CrB-type ScGa, (100) face, 11.9-Å-thick slab
functional: r²SCAN
DOS within ~0.2 eV of EF: 0.910 states/eV per atom

ZrNbNiP in P21/m, (010) surface, 8.9 Å film
functional: HSE
DOS within ~0.2 eV of EF: 0.620 states/eV per atom